Within r2SCAN + T-matrix and Boltzmann transport, I on Si's site in diamond cubic Si (space group Fd-3m) (charge +1, no free-carrier scattering) (remark: this method missed its lab check on dopants that give free carriers; rough, as its electronic state depends on the k-points) is found to have a phononic thermal conductivity at 300 K with 1 × 10¹⁷ defects per cubic centimeter of 163 W/m·K, a lattice component of the thermal conductivity at 300 K with 1 × 10¹⁸ defects per cm³ of 154 W/m·K, a lattice thermal conductivity at 300 K for a defect concentration of 1 × 10¹⁹ cm⁻³ of 119 W/m·K and a lattice contribution to the thermal conductivity at 300 K with 1 × 10²⁰ defects per cm³ of 55.8 W/m·K. Within harmonic transition-state theory on RPBE//rev-vdW-DF2, the elementary step cyclo[CH<sub>2</sub>CH<sub>2</sub>CH<sub>2</sub>CH<sub>2</sub>CHCH]* ⟶ cyclo[CH<sub>2</sub>CH<sub>2</sub>CH<sub>2</sub>CHCHCH]* + H* on the Si-terminated (111) facet of TiSi<sub>2</sub> in the C54 structure is found to have a base-10 logarithm of the per-site reverse rate constant in s⁻¹ at 300 °C and unit coverages of 8.5 and a log₁₀ of the surface reaction probability per collision from the gas phase at 300 °C of -14.2. A Ga atom (bonded to 5 O; 2.51 Å from the defect) at an O vacancy holding one H (charge +1; as H on metal; the missing O was bonded to 1 In, 1 Ga and 1 Zn; nearest metals Zn at 1.7 Å, In at 2.1 Å, Ga at 2.5 Å, Ga at 3.0 Å and Zn at 3.6 Å) in amorphous In-Ga-Zn oxide (In:Ga:Zn = 2:1:1) was studied in DFT-r2SCAN (remark: not checked against measurements; a learned potential made the glass; includes a lasting rearrangement of the glass; without the cell's charged background, about 0.2 eV higher per unit of positive charge; with the core hole its sign may differ), where its initial-state contribution to the Ga 1s binding energy shift from the average over Ga atoms in the defect-free film equals 0.47 eV and its change in the atom's initial-state Ga 1s binding energy on introducing the defect equals 0.30 eV. Within ωB97M-V without VV10//ωB97X-D3(BJ), gaseous WCp(CO)(NO) (name: carbonyl(cyclopentadienyl)(nitrosyl)tungsten) (remark: not checked against measurements; a ground state's spin is unsure) is found to have a mean static electronic polarizability ⟨α⟩ of 18.8 Å3. the gas-phase dissociative ionization e⁻ + TaCl4(NHMe) → TaCl4 + NHMe⁺ (rearranged) + 2 e⁻ was studied in B2GP-PLYP-D3(BJ)//ωB97X-D3(BJ) (remark: not checked against measurements), where its thermochemical onset at 0 K equals 9.56 eV. The reaction aniline → C6H6N* + H* (by C-H scission, on the surface's metal atoms) on bare TiN(100) (1.16 nm² cell) was studied in r2SCAN+rVV10 (remark: this method missed its lab check on barriers), where its E<sub>TS</sub> − E<sub>IS</sub>, with the adsorbed state as initial state (IS) equals 1.49 eV and its TS energy relative to separated reactants equals 0.15 eV. Within DFT-r2SCAN, interstitial H next to interstitial H in Si2N2O (space group Cmc21) (in its lowest form at each charge) (remark: not checked against measurements) is found to have a relaxation volume of the defect with charge 0 of 6.2 Å3, a strain derivative of the formation energy in charge state 0 under tensile biaxial strain in the (001) plane of -94 meV/% and a dE_f/dε (uniaxial stress ∥ [100], tensile ε > 0, q = 0) of -14 meV/%. gaseous GaCl2(NMe2) (name: dichloro(dimethylamido)gallium) was studied in binary-encounter-Bethe (BEB) theory on Hartree-Fock orbitals with an ωB97M-V threshold (remark: not checked against measurements), where its total ionisation cross section σ<sub>ion</sub> for 10 eV electrons equals 0.180 Å², its total ionisation cross section σ<sub>ion</sub> for 12 eV electrons equals 0.487 Å², its total ionisation cross section σ<sub>ion</sub> for 15 eV electrons equals 1.86 Å², its total ionisation cross section σ<sub>ion</sub> for 20 eV electrons equals 5.43 Å², its total ionisation cross section σ<sub>ion</sub> for 30 eV electrons equals 10.6 Å² and its total ionisation cross section σ<sub>ion</sub> for 50 eV electrons equals 15.0 Å².